DFT results

According to HSE, chalcopyrite silver thiogallate (remark: doubtful: two programs disagree under PBEsol) has a cell parameter along the c axis of 10.46 angstrom. Experiment gives it a = 5.75, c = 10.29 Å (chalcopyrite, 298 K). According to r²SCAN, CaLa2Ni4Ga2 in C2/m (+2.25% shear strain between [001] and [010]) has an average nearest-neighbor distance of 2.565 angstrom, a shortest Ga–X distance (X in the first shell) of 2.367 angstrom and a distance from gallium to the furthest atom in its first coordination sphere of 2.545 angstrom. According to Stillinger-Weber (force field), Zn₂HgCdS₄ in P1, triclinic has a cell volume per atom of 22.3 Å3/atom. At the r²SCAN level, In₃WTi₄ in P4/mmm, tetragonal shows a DOS near EF (about ±0.2 eV) of 0.727 states/eV per atom.